Computed values

ZrNb3O6 [R-3], gap: HSE06, wavelength: 589, thickness: 500 / r²SCAN with independent particles and HSE06's gap, at 589 nm / refractive index at 589 nm, if that lies below the direct gap 3.06 / birefringence at 589 nm, if that lies below the direct gap 0.080
TiO2-II [Pbcn], gap: HSE06, wavelength: 589, thickness: 500 / r²SCAN with independent particles and HSE06's gap, at 589 nm / refractive index at 589 nm, if that lies below the direct gap 2.51 / birefringence at 589 nm, if that lies below the direct gap 0.199